Simulation summary

Task: estimate the PBE result for the (010) surface of Ba2CuO3 in Immm (8.2 Å film) (remark: doubtful: it includes the strain energy of another functional's geometry).
Answer: surface energy per unit area 0.6 J m⁻²

Q: What does LDA give for the (001) surface of Ru2Al3 in I4/mmm (21.5 Å film) (remark: doubtful: it includes the strain energy of another functional's geometry)?
A: The surface energy per unit area is 1.5 J m⁻².

Task: estimate the SevenNet-0+D3(BJ) (machine-learned potential) result for the (110) surface of stishovite (SiO2) in P42/mnm (11.8 Å film).
Answer: surface energy per unit area 1.6 J m⁻²
As measured, SiO2 (phase not stated) has a mean surface energy of 0.307 J/m² (silica).

Task: estimate the r2SCAN result for the (001) V₄GaS₈ surface in F-43m (9.6 Å film) (remark: doubtful: it includes the strain energy of another functional's geometry).
Answer: surface energy per unit area 0.4 J m⁻²